First-principles data

Task: estimate the r2SCAN result for Ca1 Sr1 Zn3 [Cmcm] (spin-orbit: if heavy).
Answer: ω_log (r2SCAN, with any SOC correction) 8.5 meV, clean-limit London penetration depth (r2SCAN, with any spin-orbit correction) 54 nm, coherence length ξ of the defect-free superconductor from r2SCAN, with any correction for spin-orbit interaction 368 nm, relative width of the superconducting gap distribution on the Fermi surface in r2SCAN, with any spin-orbit coupling correction 52 % and product λ⟨ω²⟩ of EPC constant and mean square phonon frequency in r2SCAN, with any SOC correction 77 meV²

Q: What does r2SCAN give for the (001) surface of Sr3Au11 [Immm]?
A: The surface energy σ is 0.8 J m⁻².

Q: What does r2SCANh give for La3SbO7 [Cmcm]?
A: The cell volume per atom is 15 Å^3/atom.

Q: What does r2SCAN+rVV10 give for Hf2NbTc3 [P4/mmm]?
A: The magnetic moment per atom is 0.0 μ_B/atom.

Task: estimate the r2SCAN result for Ag5 Au4 Mg1 [P-1].
Answer: magnetic moment per atom 0.0 μ_B/atom

Q: What does r2SCAN give for Be1 O3 Zn2(0 1 0) surface [Cmc21]?
A: The ionization potential (IP) is 6.3 eV.

Task: estimate the r2SCAN+U result for spinel mercury chromite(1 0 0) surface.
Answer: workfunction 4.9 eV

Q: What does rev-vdW-DF2 give for Al1 Pr1 Si1 [I41md]?
A: The formation energy per atom is -0.7 eV per atom.

Q: What does HSE06 give for Al2 O6 Se1 [Pnnm]?
A: The cell volume per atom is 9 Å^3/atom.

Task: estimate the r2SCAN, quasi-harmonic to first order result for Al4 La1 Y1 [F-43m].
Answer: r²SCAN orientation-averaged coefficient of linear thermal expansion at room temperature 11.45 ppm/°C, average linear thermal expansion coefficient from 300 to 1000 K calculated with r2SCAN 12.2 ppm/°C, mode-averaged Grüneisen parameter at room temperature calculated with the r²SCAN functional 1.41 and constant-volume thermal pressure coefficient at room temperature from the r2SCAN functional 2.57 MPa/K

Task: estimate the r2SCAN+rVV10 result for Ga2SbP [I-42d].
Answer: magnetic moment per atom 0.0 μ_B/atom

Task: estimate the r2SCAN+rVV10 result for MgGa2SnN4 [I-42m].
Answer: lattice thermal conductivity along the most conductive direction at room temperature (BTE, r2SCAN) 70.07 W m-1 K-1

Task: estimate the r2SCAN+rVV10 result for AgCuIn2Te2S2 [C2].
Answer: shear elastic modulus 17 GPa and modulus of elasticity in tension 48 GPa

Q: What does r2SCANh give for InAl2N3 [Cmc21]?
A: The ε(0) is 10.

Q: What does r2SCAN+rVV10 give for Sr3Si2As4 [C2/c]?
A: The lattice thermal conductivity along the most conductive direction at room temperature (BTE, r2SCAN) is 4.40 W m-1 K-1.

Task: estimate the r2SCAN result for Ce4 Ge5 Si2 [P2/m].
Answer: formation energy per atom -0.8 eV per atom